1. intermetallic AuCuIn$_2$Sn$_4$ (space group P3m1, #156): PET-MAD-S 1.6 (machine-learned potential) (remark: without LO-TO splitting) highest Γ-point phonon frequency 163 cm-1
2. AsSbSeTe$_2$ (space group C2, #5), under an applied pressure of 3 GPa: DFT (LDA) calculated bandgap energy 0.00 eV